Ca₂CdPd₂ in C2/c was studied in DFT-r2SCAN, where its mass density equals 5.95 g/cm³, its formation energy with respect to competing phases equals 12 meV/atom, its cohesive energy per atom equals 3.36 eV atom⁻¹ and its DOS at E_F equals 0.46 per eV per atom.

Within DFT-r2SCAN, GaNTi₂ MAX phase is found to have a cell volume per atom of 13.0 Å3/atom.

BiSiTe₃ in P3̄1m was studied in DFT-r2SCAN, where its electronic contribution to the dielectric constant equals 13.20.

Hf₂OZr in Cc was studied in anisotropic Eliashberg theory in r²SCAN, where its superconducting transition temperature from anisotropic Eliashberg theory with the r2SCAN functional equals 0.0 K.

The (20-1) surface of Cs4Sb2O5 in Cm was studied in r²SCAN+rVV10, where its surface energy per unit area equals 0.31 J/m2.

Within r²SCAN+rVV10, Sc₅Te₈ in C2/m is found to have a bulk elastic modulus of 39 GPa.

The (001) surface of PaSb2 in P4/nmm was studied in r²SCAN+rVV10, where its surface energy per unit area equals 0.80 J/m2.

Within r²SCAN+rVV10, Sc3Te2S2 in C2/m is found to have a degree of current spin polarization (negative when minority-spin dominated) of 0.00 %, an rms Fermi velocity of 5.04 10⁵ m/s, a smallest principal plasma frequency of 2.25 eV, a ρλ product of 31.2 10⁻¹⁶ Ω m², a resistivity–mean free path product along the most favorable axis of 19.7 10⁻¹⁶ Ω m² and a resistivity × electron MFP, worst axis of 48.8 10⁻¹⁶ Ω m².

zinc phosphorus trisulfide in C2/m was studied in r²SCAN+rVV10, where its net magnetic moment μ equals 0.00 μB per atom.

Ga₂SSe in Pnma was studied in r²SCAN+rVV10, where its mass density equals 4.48 g/cm³, its formation energy with respect to competing phases equals 6 meV/atom and its cohesive energy per atom equals 3.68 eV atom⁻¹.

Within r²SCAN's bands fitted to HSE06's (with spin-orbit coupling), Al₄CdSSb₄ in I4̄ (temperature: 600, bands: hse06, carriers: holes, doping: 19) is found to have a HSE06 band gap of the underlying bands, including spin–orbit coupling of 1.54 eV.

ZnP in Pbca was studied in DFT-r2SCAN, where its mass density equals 4.66 g/cm³, its formation energy with respect to competing phases equals 43 meV/atom and its cohesive energy per atom equals 2.68 eV atom⁻¹.

Within DFT-r2SCAN, the (101) surface of CaIrIn4 in Pmma is found to have a surface energy per unit area of 0.90 J/m2.

Ca2InSbN4 in Pmn21 was studied in G0W0 with spin-orbit coupling, where its calculated E_g equals 2.04 eV.

The (001) surface of Nb3BeC in Cmcm was studied in DFT-r2SCAN, where its surface energy per unit area equals 2.85 J/m2.

Within r²SCAN+U with independent particles and r²SCAN+U's gap, NiV2O4(SO3)2 in P-1 (gap: own, wavelength: 564, thickness: 200) is found to have a difference in optical absorption threshold between polarizations of 0.43 eV, an absorption coefficient at 564 nm of 9.02 per μm, a theoretical maximum solar cell efficiency for a film 200 nm thick of 22.5 % and a high-frequency dielectric constant ε_∞ in the independent-particle approximation of 5.61.

Within DFT-r2SCAN, CFe₂Si₂Y₂ in C2/m is found to have a net magnetic moment μ of 0.00 μB per atom.

Within anisotropic Eliashberg theory in PBEsol, GaHf₄Si in P4/mcc is found to have a critical temperature within the anisotropic Migdal–Eliashberg formalism of 0.1 K.

The (112̄2) facet of HfZr in P6̄m2 was studied in DFT-r2SCAN, where its surface energy per unit area equals 2.03 J/m2.

LaP₇ in P2₁/c was studied in DFT-r2SCAN, where its clamped-ion permittivity ε_∞ computed with the r2SCAN functional equals 12.72.

magnesium chromate in Cmcm (temperature: 300, mass of: Mg, mass: 65.4) was studied in Boltzmann equation in r²SCAN, with Mg's mass set to 65.4, where its wave-like tunneling fraction of the lattice thermal conductivity at 300 K from the Boltzmann transport equation in r2SCAN with the mass of one element altered equals 3.31 %, its four-phonon scattering fraction for heat-carrying modes at 300 K from the Boltzmann transport equation with r2SCAN and an altered atomic mass for one element equals 6.8 %, its phonon mean free path at 50% cumulative lattice thermal conductivity at 300 K (BTE, r2SCAN, one element's mass changed) equals 32.2 nm, its lattice thermal conductivity along the a axis at 300 K from the Boltzmann transport equation in r2SCAN with the atomic mass of one element changed equals 9.81 W/(m·K), its b-direction κ_ph at 300 K from the Peierls–Boltzmann equation at the r²SCAN level, with one element assigned a different atomic mass equals 6.43 W/(m·K) and its c-axis lattice thermal conductivity at 300 K from the Boltzmann transport equation in r2SCAN with the atomic mass of one element altered equals 6.49 W/(m·K).

Within DFT-r2SCAN, Mn₃Pt in P6₃/mmc is found to have an average 400–700 nm optical absorption per particle volume for a small spherical nanoparticle in water of 12.4 μm² per μm³.

Within G₀W₀@r²SCAN, with spin-orbit coupling where it matters, averaged at 300 K, over all directions, Na2GeO3 in P212121 is found to have a mean G₀W₀ electron effective mass of 0.397 m_0.

Within r²SCAN+rVV10, Se₄TeZn₅ in P3m1 is found to have a bulk elastic modulus of 63 GPa.

stannite Cu2ZnSiTe4 in I-42m was studied in Boltzmann equation in r²SCAN, where its relative coherence contribution to the lattice thermal conductivity at 300 K (BTE, r2SCAN) equals 1.38 %, its κ_L anisotropy (max/min) at 300 K from the r²SCAN phonon BTE equals 1.26, its r2SCAN BTE phonon thermal conductivity κ_ph in the direction of poorest heat conduction at 300 K equals 7.30 W/(m·K), its ⟨Γ/ω⟩ (phonon BTE, r2SCAN, 300 K) equals 1.02 % and its lattice thermal conductivity (κ_xx + κ_yy + κ_zz)/3 at 300 K (r2SCAN, BTE) equals 8.56 W/(m·K).

Within derived from AMSET without the carriers' screening of phonons (r²SCAN's bands fitted to HSE06's, with spin-orbit coupling), and from the phonons' Boltzmann equation (r²SCAN), calcium scandate in Pnma is found to have a ZT_max (n-type, T = 900 K, κ_ph scaled from 300 K) of 0.076.

Within perturbation theory (r²SCAN), LiN₃Si₂ in Cmc2₁ is found to have a high-frequency dielectric constant ε_∞ used in the AMSET calculation of 4.0.

CsO₈Pt₄ in C2/m was studied in DFT-HSE06, where its cell volume per atom equals 18.8 Å3/atom.

Hg₂LaTe in Cmcm was studied in r²SCAN+rVV10, where its bulk elastic modulus equals 54 GPa.

Within DFT-HSE06, BiCd4O(BO3)3 in Cm is found to have a calculated minimum direct band gap of 4.17 eV, a mass density of 6.39 g/cm³ and a formation energy with respect to competing phases of 7 meV/atom.

Within DFT-HSE06, BaZn2O3 in Immm (temperature: 300) is found to have a κ_L along the highest-κ_L direction (BTE, HSE06, 300 K) of 4.08 W/(m·K), an average lattice thermal conductivity without isotope scattering at 300 K from the Boltzmann transport equation using HSE06 of 3.87 W/(m·K), a proportion of heat-carrying phonon scattering due to 4-phonon interactions at 300 K (Peierls-Boltzmann equation, HSE06 hybrid functional) of 9.1 %, a thermal-conductivity-weighted median phonon mean free path at 300 K from HSE06 BTE calculations of 18.7 nm, a phonon thermal conductivity along a at 300 K from the BTE with HSE06 force constants of 4.08 W/(m·K) and a lattice contribution to the thermal conductivity along b at 300 K (Boltzmann transport, HSE06 hybrid functional) of 3.73 W/(m·K).

Within DFT-r2SCAN, the (102) surface of CdBeGe2N4 in I-4 is found to have a surface energy per unit area of 1.72 J/m2.